Formula; Symmetry; System; Functional; Mean distance between the dopant and its 7 nearest neighbours [Å]; ΔV_atom/V_atom [%]
BaSc2O4; I41/amd; Br substituting for O, 1 in 16; HSE; 2.974; 5.760